Computed values

Task: estimate the PET-MAD-S 1.6+D3(BJ) (machine-learned potential) result for trigonal ZnMg3I8 (space group P-3m1).
Answer: arithmetic mean of the Voigt and Reuss shear moduli 11.48 GPa, E_VRH 28.47 GPa, second-order elastic constant C11 52.23 GPa, second-order elastic constant C12 15.08 GPa, second-order elastic constant C13 5.32 GPa and second-order elastic constant C33 23.89 GPa

Q: What does PBE+D3 give for cubic ZnMg3Se4 (space group Pm-3m)?
A: The arithmetic mean of the Voigt and Reuss shear moduli is 46.16 GPa, the E_VRH is 112.6 GPa, the second-order elastic constant C11 is 129.4 GPa, the second-order elastic constant C12 is 35.77 GPa and the second-order elastic constant C44 is 45.72 GPa.

Task: estimate the PBE result for trigonal SnHgNP (space group P3m1) (remark: doubtful).
Answer: arithmetic mean of the Voigt and Reuss shear moduli 26.43 GPa, E_VRH 69.71 GPa, second-order elastic constant C11 108.7 GPa, second-order elastic constant C12 47.79 GPa, second-order elastic constant C13 32.35 GPa and second-order elastic constant C33 134.2 GPa

Task: estimate the PBEsol result for orthorhombic MoW2Si6 (space group C222) (remark: doubtful).
Answer: arithmetic mean of the Voigt and Reuss shear moduli 158.5 GPa, E_VRH 386.8 GPa, νH 0.220, longitudinal wave velocity of the polycrystalline aggregate 7.104 km s⁻¹, isotropic aggregate VS 4.256 km s⁻¹ and θD from elastic constants 591.3 K